Calculated properties

Q: What does r²SCAN0 give for RbCa23Zr3TaO32 (Fmm2)?
A: The mean atomic volume is 14.5 A^3/atom.

Q: What does r2SCAN give for the (211) facet of tetragonal BaNi₂P₄ (spin-unpolarized)?
A: The workfunction is 3.87 eV.